DFT results

Q: What does vdW-DF-cx give for H<sub>4</sub>Mg<sub>3</sub>O<sub>5</sub> [P-3m1]?
A: The formation energy from the elements is -1.94 eV per atom.

Q: What does DFT (r2SCAN) give for Ca<sub>4</sub>Co<sub>3</sub>H<sub>19</sub>Mg<sub>4</sub> [R3]?
A: The formation energy from the elements is -0.44 eV per atom.

Q: What does r2SCAN+rVV10 give for BiIn<sub>2</sub>Te<sub>2</sub> [R-3m]?
A: The formation energy from the elements is -0.34 eV per atom.

Task: estimate the r2SCAN+rVV10 result for Cl<sub>2</sub>F<sub>4</sub>HfTl<sub>2</sub> [I4/mmm].
Answer: formation energy from the elements -2.70 eV per atom